crystal  system  functional  remark  result
reaction SiH3Cl* → SiH3* + Cl* on Si-terminated C54-TiSi2(111) precovered with 10.3 Cl per nm²  1.36 nm² cell  r2SCAN+rVV10//rev-vdW-DF2  not checked against measurements; the surface itself rearranges; the layer rearranges into a lower form than its reference; the layer has a lower arrangement that the search missed; may include a further rebuilding of the surface  reaction energy with each species adsorbed separately 0.68 eV
reaction CHCHC(C(C)(CH))CHCHC* → CHCHCCHCHC* + CHCC* on Ru(10-11)  -  rev-vdW-DF2  not checked against measurements  reaction energy with each species adsorbed separately -0.60 eV
the reaction CCCCC* → CCCC* + C* on Si-terminated TaSi2(10-12)  -  optB88-vdW//rev-vdW-DF2  not checked against measurements; the surface itself rearranges  reaction energy with each species adsorbed separately -0.47 eV
CH₂CCH₂(a) → CH₂CCH(a) + H(a) on the Ir(211) facet  -  rev-vdW-DF2  not checked against measurements  reaction energy with each species adsorbed separately -0.48 eV
the reaction H2O* → OH* + H* on Si-terminated MnP-type RhSi(011) (axes b < a < c)  -  RPBE//rev-vdW-DF2  not checked against measurements  reaction energy with each species adsorbed separately -0.91 eV
the reaction SiF2I2* → SiF2I* + I* on Si-terminated NbSi2(10-12)  -  rev-vdW-DF2  not checked against measurements  reaction energy with each species adsorbed separately -1.62 eV
the reaction CH3CH(CH2)OH* → CH3CH(CH)OH* + H* on Rh(111)  -  optB88-vdW//rev-vdW-DF2  not checked against measurements  reaction energy with each species adsorbed separately -0.09 eV
decomposition of surface-bound SiI₂OH to SiI₂* and OH* on Ru/Si-terminated CsCl-type RuSi (110)  -  r2SCAN+rVV10//rev-vdW-DF2  not checked against measurements  reaction energy with each species adsorbed separately 1.43 eV
Si(100)-(2×1), with one F on each dimer atom  etch step (*Si)2SiF2 + H(g) → (*Si)SiHF2 + *Si• (H• breaking the Si-Si back bond; once the site has reacted with 1 F2), 1.18 nm² cell  HSE06-D3(BJ)//r2SCAN+rVV10  not checked against measurements; its electronic state is in doubt  reaction energy from the separated reactants to the product, at the best site found -1.26 eV
reaction step ScI₃* + Al(CH₃CH(CH₂)CH₃)3* → ScI₂* + Al(CH₃CH(CH₂)CH₃)3I* on Al₃Sc(111) with both Al and Sc in the terminating layer  -  r2SCAN+rVV10//rev-vdW-DF2  this method puts whole depositions too far uphill; an adsorbate has partly split  reaction energy with each species adsorbed separately 1.08 eV
α-AlF3(01-12) with one added AlF3 unit  ligand transfer F* + SiBr4 → Br* + SiFBr3, which hands Br to the added Al atom (originally bonded to 5 F), 1.92 nm² cell  r2SCAN+rVV10  not checked against measurements; the product has a lower form  ΔE (separated reactants → separated products) 0.23 eV; energy of the desorbed gaseous product relative to its adsorbed state 0.69 eV
decomposition of adsorbed WO((CH₃)₃CN) to adsorbed W((CH₃)₃CN) and adsorbed O on W(110)  -  optB88-vdW//rev-vdW-DF2  this method puts whole depositions too far uphill; a bond is so stretched that an adsorbate may be little more than its pieces; a ligand is bound by another atom than usual  reaction energy with each species adsorbed separately -0.24 eV
H/Si(001)-(2×1) with one Ga atom at the nearest like surface site not directly bonded to the active site  reaction H* + H* → H2(g) (recombinative desorption) at neighbouring atoms of two dimers in one row (Si-H and Si-H), no H on Ga, 2.36 nm² cell  RPBE//r2SCAN+rVV10  not checked against measurements  reaction energy including product desorption 2.07 eV; ΔEr to the adsorbed product state, prior to desorption 2.09 eV; energy needed to release the adsorbed product into the gas phase -0.02 eV
amorphous HfO₂ surface bearing 6.7 OH groups per nm²  reaction Hf(NMe2)4 → HfC8H24N4(H)* (in which the surface's O-H bond parts, with what it took from the surface in brackets; Hf(NMe2)4 = tetrakis(dimethylamido)hafnium) at a full inhibitor layer of bis(dimethylamino)dimethylsilane (bound by SiMe2(NMe2)2 + H* → SiC4H12N* + C2H7N; 1.7 per nm²), 1.19 nm² cell  ωB97M-V//r2SCAN+rVV10  not checked against measurements; a product has no bond to the surface, and might desorb; one patch of a glass that a learned potential made  reaction energy with the products still adsorbed, referenced to the separated reactants -0.47 eV
otherwise H-covered Si(001)-2×1  reaction H* + Cl* → HCl(g) (recombinative desorption) at neighbouring atoms of two dimers in one row (Si-H and Ge-Cl), 2.36 nm² cell  HSE06-D3(BJ)//r2SCAN+rVV10 with a CCSD(T) cluster correction  not checked against measurements  ΔEr to the adsorbed product state, prior to desorption 2.71 eV
native oxide of molybdenum, modeled as amorphous MoO₃ with 4.1 OH per nm²  reaction O-H* + Mo(NtBu)2(NMe2)2 → O-Mo(NtBu)(NHtBu)(NMe2)2* (Mo(NtBu)2(NMe2)2 = bis(tert-butylimido)bis(dimethylamido)molybdenum), 1.46 nm² cell  rev-vdW-DF2//r2SCAN+rVV10  not checked against measurements; one patch of a glass that a learned potential made  reaction energy with the products still adsorbed, referenced to the separated reactants -1.96 eV
the reaction SiFI* → SiI* + F* on Si-terminated NiSi2(111)  -  RPBE//rev-vdW-DF2  not checked against measurements  reaction energy with each species adsorbed separately -0.29 eV
amorphous Al₂O₃ surface bearing 7.2 OH groups per nm²  reaction O-H* + MoCl5 → O-MoCl4* + HCl at a full inhibitor layer of methanethiol (bound by MeSH + OH* → CH3S* + H2O; 4.5 per nm²), less one molecule per cell,, 1.11 nm² cell  rev-vdW-DF2//r2SCAN+rVV10  not checked against measurements; one patch of a glass that a learned potential made; the slab has a lower form  reaction energy between isolated reactants and isolated products -0.27 eV
amorphous Ta₂O₅ surface bearing 4.7 OH groups per nm²  reaction [C2H5O]* + Hf(NMe2)4 → NMe2* + [C2H5O]Hf(NMe2)3 (Hf(NMe2)4 = tetrakis(dimethylamido)hafnium) at a full inhibitor layer of ethanol (bound by EtOH + OH* → C2H5O* + H2O; 4.7 per nm²), less one molecule per cell,, 1.27 nm² cell  optB88-vdW//r2SCAN+rVV10  not checked against measurements; in the adsorbed product the ligand only bridges to the surface; one patch of a glass that a learned potential made; the slab has a lower form  reaction energy with the products still adsorbed, referenced to the separated reactants -1.88 eV
CNHC(a) → CNC(a) + H(a) on the Ni(111) facet  -  r2SCAN+rVV10//rev-vdW-DF2  not checked against measurements  reaction energy with each species adsorbed separately -0.21 eV
NH₂/NH-terminated a-Si₃N₄ (4.3 NH₂ nm⁻², 4.3 NH nm⁻²)  etch step (*N)3Si(NH2) + HF(g) → (*N)3SiF + NH3(g) (HF replacing NH2), at the Si that starts bonded to N at 1.72, N at 1.75, N at 1.77 and N at 1.77 Å, whose 1.72 Å bond breaks, 1.16 nm² cell  rev-vdW-DF2//r2SCAN+rVV10  not checked against measurements; its edge-sharing tetrahedra may be unusually reactive; one patch of a glass that a learned potential made; one site of one small amorphous model; the surface is metastable, as it has a lower form  ΔE_rxn with reactants and products at infinite separation -0.98 eV; reaction energy from separated reactants to adsorbed products -1.34 eV; energy required to desorb the volatile reaction product 0.36 eV
pristine Mo(110)  reaction C6H17N2Si* + H2O → SiMe2(NMe2)2 + OH* at a full inhibitor layer of bis(dimethylamino)dimethylsilane (bound by SiMe2(NMe2)2 → SiC6H17N2* + ½ H2; 2.0 per nm²), 1.54 nm² cell  rev-vdW-DF2//r2SCAN+rVV10  r2SCAN+rVV10 missed its lab check on layers' densities and losses; other bonds change too  reaction energy with the products still adsorbed, referenced to the separated reactants -0.79 eV; reaction energy between isolated reactants and isolated products 0.00 eV; energy cost of desorbing the volatile by-product 0.79 eV
Si₃H₈* → SiH₃SiH₂SiH₂* + H* on the Si-terminated tetragonal MoSi₂(112) surface  -  r2SCAN+rVV10//rev-vdW-DF2  not checked against measurements  reaction energy with each species adsorbed separately -1.33 eV
amorphous-phase Zn₂SiO₄  reaction Zn-O + H2O → Zn-OH + H-O of one molecule with one Zn-O bond, at one 1.9 Å bond picked as typical, with the attacked Zn bonded to 4 O, and the leaving O to 1 Si and 2 Zn at angles of 113° and 119° to the bond  PBE0-D3(BJ) on r2SCAN+rVV10 geometries  the same calculation in r2SCAN+rVV10 missed its lab check on reaction energies; a learned potential made the glass; other bonds change too; the search is unsure in glasses with a metal; the attacked bond doesn't fully break; includes a lasting rearrangement of the glass  energy of the product minus that of the free molecule plus the empty glass 0.80 eV
TiN (100), bare  reaction CF3C2H4SH → C3H4F3S* + H* (by S-H scission, with the H going to the surface's N), 1.16 nm² cell  rev-vdW-DF2//r2SCAN+rVV10  not checked against measurements  reaction energy with the products still adsorbed, referenced to the separated reactants -0.92 eV
reaction H2* + Cl* → HCl* + H* on Al/Ni-terminated NiAl(110) precovered with 8.5 Cl per nm²  0.94 nm² cell  optB88-vdW//rev-vdW-DF2  not checked against measurements  reaction energy with each species adsorbed separately 0.41 eV
pristine Cu(100)  reaction SiMe3(NMe2) → SiMe3* + NMe2* (SiMe3(NMe2) = (dimethylamino)trimethylsilane), 1.01 nm² cell  optB88-vdW//r2SCAN+rVV10  not checked against measurements  reaction energy with the products still adsorbed, referenced to the separated reactants -0.41 eV
surface decomposition of CHCHCHC* to CHCHCC* + H* on the Al termination of Al₃Ti(110)  -  rev-vdW-DF2  not checked against measurements  reaction energy with each species adsorbed separately 0.63 eV
amorphous SiO2 with 4.1 OH per nm²  reaction [C4H12NSi]* + Ru(chd)(CO)3 → [C4H12NSi]Ru(chd)(CO)2* + CO (Ru(chd)(CO)3 = tricarbonyl(1,3-cyclohexadiene)ruthenium) at a full inhibitor layer of bis(dimethylamino)dimethylsilane (bound by SiMe2(NMe2)2 + H* → SiC4H12N* + C2H7N; 2.1 per nm²), 1.45 nm² cell  r2SCAN+rVV10  not checked against measurements; one patch of a glass that a learned potential made; the slab has a lower form  reaction energy with the products still adsorbed, referenced to the separated reactants 0.73 eV
reaction CuI* + Al* → AlI* + Cu* on Al-terminated θ-CuAl2(001)  -  r2SCAN+rVV10//rev-vdW-DF2  this method puts whole depositions too far uphill; the surface itself rearranges  reaction energy with each species adsorbed separately 0.37 eV
breakdown of CCCCC already adsorbed on Ni/Si-terminated NiSi(111) into CCC* and C2*  -  optB88-vdW//rev-vdW-DF2  not checked against measurements; the surface itself rearranges  reaction energy with each species adsorbed separately -0.45 eV
surface decomposition of CCHC* to CCC* + H* on the Al termination of Al₃Ta(110)  -  rev-vdW-DF2  not checked against measurements  reaction energy with each species adsorbed separately 0.07 eV